First-principles data

compound; symmetry; case; method; remark; result
intermetallic SrPd2In; #51; +2% biaxial strain in the (001) plane; PET-MAD-S 1.6 (machine-learned potential); -; volume 23 Å³/atom
intermetallic Co2AuSn; #123; +1% biaxial strain in the (100) plane; PBEsol; -; lowest q = 0 optical phonon frequency ν_opt (minus sign if imaginary) 88.28 cm⁻¹
beta-Bi2O3; -; +1% uniaxial strain along [110], other dimensions held; MACE-MPA-0+D3(BJ) (machine-learned potential); -; "strain energy per atom 0.348 meV per atom; uniaxial stress (tension positive) 0.629 GPa"
intermetallic Zr2VFe3; #166; spins parallel; OFR2; -; net magnetic moment μ 0.3 μB per atom
Cr4BC; #97; -; LDA; doubtful: it includes the strain energy of another functional's geometry; heat of formation -0.2 eV per atom
Ag4SnSiS2Te4; #8; +3.6% uniaxial strain along [010]; PBEsol; -; volume 28 Å³/atom
L21 TiCo2Al; -; +3% uniaxial strain along [001]; PBEsol; -; "mass per unit volume 6.652 g/cc; mean nearest-neighbour (NN) spacing 2.501 Å; shortest Ti–neighbor distance in the first coordination shell 2.501 Å; distance from titanium to the furthest atom in its first coordination sphere 2.501 Å; mean transverse normal strain -1.108 %"
TiGaPt10P2 (titanium gallium platinum phosphide); #139; -; PBEsol; -; heat of formation -0.6 eV per atom